First-principles data

Q: What does r2SCAN give for Pd4GeSb in Pnma?
A: The shear modulus μ is 29 GPa and the Young's modulus is 82 GPa.